Computed values

formula  symmetry  system  method  result
rhombohedral Ta7Mo(11-20) slab  R-3m, No. 166  thickness t = 9.2 Å  r²SCAN  surface energy σ 2.60 J/m^2
tetragonal ScNb2Rh9  P4/mmm, No. 123  N_i^{0} center, periodic cell with 48 atoms  GGA-PBEsol  average DOS within approximately ±0.4 eV of the Fermi level 0.681 states/eV per atom